Computed values

r2SCAN gives the (11-20) surface of α-Fe2O3 (R-3c) (7.0 Å film) a mean NN distance of 1.878 Å, a slab thickness d between the centres of the outermost atoms of 7.108 Å and a shortest interatomic distance of 1.789 Å. r2SCAN gives the LaNiSi2 (11-20) surface (R-3m) (3.9 Å film) a mean NN distance of 2.494 Å, a slab thickness d between the centres of the outermost atoms of 1.935 Å and a shortest interatomic distance of 2.293 Å. r2SCAN predicts that the BaNiSi (100) surface (P4/nmm) (6.0 Å film) has a mean NN distance of 2.558 Å, a slab thickness d between the centres of the outermost atoms of 4.635 Å and a shortest interatomic distance of 2.207 Å. PBEsol predicts that a (100) film of V3Mo (about 9 Å thick ({100} on the underlying cubic axes), with Nb for the outermost V) has a mean NN distance of 2.539 Å, a vertical distance between the top and bottom atoms of 7.734 Å and a substituent–host NN distance in the slab of 2.477 Å.